1. La₃Co₇Pd₂ (R3̄m): r²SCAN E_form -0.10 eV per atom
2. Cu₃ClI₂ (Imm2): GGA-PBEsol E_form -0.31 eV per atom